When GaAl2N3 (I4/mmm) is calculated with PBEsol on HSE06 bands+SOC, the hole mobility perpendicular to the c axis at room temperature is 126.5 cm²/(V s), the c-axis μp at room temperature is 173.4 cm²/(V s), the mean mobility of holes parallel to the strained plane at room temperature is 126.5 cm²/(V s) and the component of the hole mobility tensor normal to the strained plane at room temperature is 173.4 cm²/(V s).
We ran PBEsol on ordered AlP0.125As0.625Sb0.25 (R3m) and found that its min. optical phonon freq. at Γ (imag. as negative) is 32.19 1/cm.
When ordered Zn0.75Cd0.25S0.25Se0.25Te0.5 (Cm) is calculated with HSE06, the crystallographic density Dx is 5.287 g/cm³, the average nearest-neighbor distance is 2.489 Å, the length of lattice vector a is 8.480 Å, the lattice constant b is 8.427 Å, the length of lattice vector c is 7.279 Å and the β angle of the conventional unit cell is 125.4 deg.
We ran vdW-DF2 on Hf2SnSSe5 (P3m1) (+0.8% uniaxial strain along [11-20]) and found that its mean atomic volume is 28.3 Å³ per atom.